DFT results

Task: estimate the PET-OMat-S (machine-learned potential) result for tetragonal Fe3Pd5 (No. 123) (ε_[100] = -0.8%, uniaxial).
Answer: atomic volume 14 A^3/atom

Task: estimate the r²SCAN result for tetragonal CaPdCuGa2 (No. 119).
Answer: density of states within about 0.2 eV of the Fermi energy 0.417 states/eV per atom

Task: estimate the AM05 result for triclinic ordered Sr5N2Se0.5S1.5 (No. 1) ((010) in-plane biaxial strain of -3%).
Answer: electron effective mass m* 0.28 mₑ

Task: estimate the PET-OMat-S (machine-learned potential) result for orthorhombic Nb6AgPd3 (No. 38) (remark: without LO-TO splitting).
Answer: ω_max(Γ) 223 cm⁻¹

Task: estimate the AM05+SOC result for tetragonal CoPd2Zn (No. 99).
Answer: magnetic moment per atom 0.4 Bohr magnetons per atom

Task: estimate the HSE result for Cs4TaSb3N8 (P-4).
Answer: calculated smallest direct gap 2.760 eV

Task: estimate the r2SCAN+D3(BJ) result for trigonal SrAt2 (No. 164).
Answer: B0 11 GPa

Q: What does r2SCAN+SOC give for NbAu3 (Pmmn)?
A: The formation energy from the elements is -0.1 eV/atom.

Q: What does HSE give for cubic Nb3Pd (No. 223) (remark: without LO-TO splitting)?
A: The ω_max(Γ) is 298 cm⁻¹.

Task: estimate the PET-OMat-S (machine-learned potential) result for trigonal BaCdIrZn6 (No. 156) (remark: without LO-TO splitting).
Answer: ω_max(Γ) 176 cm⁻¹

Q: What does r²SCAN give for tetragonal AgZrNO (No. 123) (at 5 GPa)?
A: The volume change is -2.294 %.

Task: estimate the r²SCAN result for hexagonal Ca3Au2AgTl3 (No. 189).
Answer: atomic volume 25 A^3/atom